Simulation summary

LDA gives As$_{2}$Ga$_{5}$P$_{3}$ (space group Imm2, #44) a formation energy from the elements of -0.38 eV per atom.